amorphous HfO2 on single-layer WSe2, O atom (bonded to 4 Hf at 2.07 to 2.44 Å; 5.1 Å from the defect's centre; 3.0 Å into the amorphous HfO2 from the interface) at an O vacancy (charge 0; 6.4 Å into the amorphous HfO2 from the interface) in a stack by PBEsol ΔSCF on HSE06+D3(BJ) geometries (remark: atoms' shifts narrowly missed their lab check; one small model of the interface) => XPS binding-energy shift of O 1s from the same atom's defect-free value -0.05 eV, O 1s chemical shift due to initial-state effects, relative to the same atom in the defect-free system -0.03 eV, screening part of the defect-induced O 1s core-level shift (same atom, with vs. without the defect) -0.02 eV
amorphous InGaZnO_x (In/Ga/Zn molar ratio 1/4/1), O atom (of a hydroxyl; neighbours Ga at 1.87 Å (which has 4 O), In at 2.37 Å (6 O); H at 0.970 Å; 0.97 Å from the defect) at interstitial H (charge -1; as a hydroxyl; nearest metals Ga at 2.4 Å, In at 2.7 Å, Ga at 3.0 Å, Ga at 3.3 Å and Ga at 3.4 Å) by r2SCAN ΔSCF (remark: a learned potential made the glass; metals trap two of the electrons, and in HSE06 such forms are almost never as stable as charge +1; includes a lasting rearrangement of the glass; without the cell's charged background, about 0.2 eV higher per unit of positive charge) => O 1s chemical shift in binding energy, referenced to the average of all O sites in the defect-free film 1.28 eV
Al2O3-covered Si(001), O atom (bonded to 2 Al at 1.70 to 1.71 Å with an angle of 137°; 6.1 Å from the defect's centre; 3.6 Å into the amorphous Al2O3 from the other interface) at an O vacancy (charge 0; 6.7 Å into the amorphous Al2O3 from the interface) in a stack by r2SCAN ΔSCF on HSE06 geometries (remark: atoms' shifts narrowly missed their lab check; one small model of the interface; includes a wider rearrangement of the stack) => XPS binding-energy shift of O 1s from the same atom's defect-free value -0.13 eV
HfO2/SiO2 dielectric stack on the (001) surface of Si0.5Ge0.5 constrained in plane to the Si lattice constant, O atom (bonded to 2 Si at 1.65 to 1.66 Å with an angle of 139°; 2.6 Å from the defect's centre; 2.9 Å into the amorphous SiO2 from the Si0.5Ge0.5/SiO2 interface at the channel's upper face) at an O vacancy (charge 0; 2.3 Å into the amorphous SiO2 from the Si0.5Ge0.5/SiO2 interface at the channel's upper face) in a stack by HSE06 ΔSCF (remark: atoms' shifts narrowly missed their lab check; one small model of the interface; the alloy is an ordered stand-in) => O 1s core-electron binding energy (CEBE) minus its mean inside the amorphous SiO2 on the channel's top face without the defect -0.40 eV
amorphous ternary oxide containing indium and gallium in a mole ratio of 3 to 1, O atom (neighbours Ga at 1.85 Å (which has 4 O), Ga at 1.94 Å (5 O), In at 2.09 Å (5 O); 2.83 Å from the defect) at an O vacancy holding one H (charge +1; as H on metal; the missing O was bonded to 3 In; nearest metals In at 2.2 Å, In at 2.5 Å, In at 2.6 Å, In at 2.8 Å and Ga at 3.0 Å) by r2SCAN ΔSCF (remark: not checked against measurements; a learned potential made the glass; without the cell's charged background, about 0.2 eV higher per unit of positive charge) => O 1s chemical shift in binding energy, referenced to the average of all O sites in the defect-free film 0.55 eV
o-phase Hf0.5Zr0.5O2(100) on an amorphous SiO2 layer, O atom (bonded to 2 Hf at 2.08 to 2.22 Å and 1 Zr at 2.11 Å; 4.0 Å from the defect's centre; 4.6 Å into the orthorhombic Hf0.5Zr0.5O2 from the interface) at interstitial H (charge -1; 4.2 Å into the orthorhombic Hf0.5Zr0.5O2 from the interface) in a stack by PBEsol ΔSCF on HSE06 geometries (remark: atoms' shifts narrowly missed their lab check; one small model of the interface; the alloy is an ordered stand-in) => oxygen 1s binding-energy shift relative to the mean line inside defect-free orthorhombic Hf0.5Zr0.5O2 -0.43 eV, initial-state part of the O 1s shift relative to the mean line inside the orthorhombic Hf0.5Zr0.5O2 without the defect -0.38 eV, final-state contribution to the O 1s core-level shift relative to the average line inside defect-free orthorhombic Hf0.5Zr0.5O2 -0.05 eV
amorphous ternary oxide containing gallium and zinc in a mole ratio of 5 to 1, O atom (neighbours Ga at 1.81 Å (which has 4 O), Ga at 1.90 Å (4 O), Zn at 1.93 Å (3 O); 2.77 Å from the defect) at an O vacancy holding one H (charge +1; as H on metal; the missing O was bonded to 2 Ga and 1 Zn; nearest metals Ga at 1.6 Å, Zn at 2.3 Å, Ga at 2.8 Å, Ga at 2.8 Å and Ga at 3.2 Å) by LAK ΔSCF on r2SCAN geometries (remark: not checked against measurements; a learned potential made the glass; without the cell's charged background, about 0.2 eV higher per unit of positive charge) => O 1s chemical shift in binding energy, referenced to the average of all O sites in the defect-free film 0.66 eV
cubic Y2O3, complex formed by H in an interstitial position and substitutional Ge on the Y site, charge 0, on the Y site with 6 O at 2.28 Å, atom: O with 1 H at 1.00 Å and 3 Y at 2.27 to 2.39 Å, 1.0 Å from the defect by r2SCAN ΔSCF (remark: such values missed their lab check) => O 1s XPS chemical shift relative to the defect-free host 1.50 eV, initial-state component of the oxygen 1s XPS chemical shift, referenced to the defect-free host 1.06 eV, final-state relaxation contribution to the O 1s BE shift from the perfect-lattice value 0.44 eV
amorphous In-Ga-Zn oxide (In:Ga:Zn = 1:3:6), O atom (neighbours Zn at 1.95 Å (which has 4 O), Zn at 1.99 Å (4 O), Zn at 2.01 Å (4 O), Zn at 2.11 Å (4 O)), defect-free, quenched sample 6 by LAK ΔSCF on r2SCAN geometries (remark: not checked against measurements; a learned potential made the glass) => O 1s chemical shift in binding energy, referenced to the average of all O sites in the defect-free film -0.11 eV
zircon (ZrSiO4), complex formed by a missing Zr atom and a missing O atom, charge 0, atom: O with 1 O at 1.49 Å, 1 Si at 1.71 Å and 1 Zr at 2.41 Å, 2.2 Å from the defect by HSE06 ΔSCF on r2SCAN geometries (remark: such values missed their lab check) => O 1s XPS chemical shift relative to the defect-free host 2.46 eV
fluorinated wurtzite ZnO(10-10), with 11.9 F per nm², O atom (bonded to H and C; donating an H bond to O) of intact adsorbed acetic acid, coverage 0.75 per nm² by HSE06 ΔSCF on r2SCAN+rVV10 geometries (remark: not checked against measurements; the surface is metastable, as it has a lower form) => O 1s BE shift (ref. O bound to H and C in AcOH gas) -0.66 eV
amorphous ternary oxide containing gallium and zinc in a mole ratio of 2 to 1, O atom (neighbours Ga at 1.92 Å (which has 4 O), Ga at 1.98 Å (3 O), Ga at 2.03 Å (5 O), Zn at 2.18 Å (4 O); 2.8 Å from the defect) at interstitial H (charge -1; as H on metal; nearest metals Ga at 1.5 Å, Ga at 3.3 Å, Zn at 3.3 Å, Ga at 3.3 Å and Ga at 3.4 Å) by HSE06 ΔSCF on r2SCAN geometries (remark: not checked against measurements; a learned potential made the glass; usually not the lowest form at this charge; includes a lasting rearrangement of the glass; without the cell's charged background, about 0.2 eV higher per unit of positive charge) => O 1s chemical shift in binding energy, referenced to the average of all O sites in the defect-free film 0.76 eV